Calculations on the etch step (*O)3Si(OH) + HCOOH(g) → (*O)2Si(OCHO)(OH) + *OH (HCOOH breaking the Si-O back bond) on amorphous SiO₂ slab terminated with OH at an areal density of 4.1 nm⁻² (initial d(Si-O) = 1.59, 1.62, 1.64, 1.65 Å at the reacting Si, 1.62 Å bond broken, cell area 1.45 nm²) with r2SCAN+rVV10 (remark: one patch of a glass that a learned potential made; one site of one small amorphous model; the saddle may be that of another motion; the surface is metastable, as it has a lower form; so low a frequency is only rough) yield a lower bound on the wavenumber of the unstable (imaginary) mode at the TS of 124 cm-1. With r2SCAN+rVV10, we obtain for the etch step (*Si)2(*SiCl)SiCl + NH3(g) → (*Si)2(*SiCl)Si(NH2) + HCl(g) (NH3 replacing Cl) on Si(100)-(2×1), with one Cl on each dimer atom (1.18 nm² cell) (remark: the saddle covers only a later part of the step; so low a frequency is only rough) a lower bound on the wavenumber of the unstable (imaginary) mode at the TS of 63 cm-1.